First-principles data

Crystal & Symmetry & Functional & V/N [Å^3/atom] \\
\hline
L11 CuNi & R-3m, #166 & r2SCAN meta-GGA & 10.9 \\
SnNi$_6$Te$_2$ & I4mm, #107 & r2SCAN meta-GGA & 15.1 \\
CaMgAg & Pnma & r2SCAN meta-GGA & 24.8 \\
Fe3SnSi2 & P6/mmm & r2SCAN meta-GGA & 14.5 \\
Zr2MnFe3 & R-3m & r2SCAN meta-GGA & 15.1 \\
Ag2CdSiTeSe3 & Cm & r²SCAN+rVV10 & 26.5 \\
Zr$_4$N$_3$ & C2/m, #12 & r2SCAN meta-GGA & 13.9 \\
Ag2BeGeS4 & I-4, tetragonal & r2SCAN meta-GGA & 19.8 \\